First-principles data

## *CHCHC(O)CHCC + *O → *CCHC(O)CHCC + *OH on Rh(211)
harmonic transition-state theory on RPBE//rev-vdW-DF2 results
lg(k_f/s⁻¹) at 200 °C, site-normalised, unit coverages: -3.2
lg(k_f/s⁻¹) at 300 °C, site-normalised, unit coverages: -0.4
lg(k_f/s⁻¹) at 400 °C, site-normalised, unit coverages: 1.6
log10 of the reverse reaction rate per site in s⁻¹ at unit coverages and 300 °C: -5.5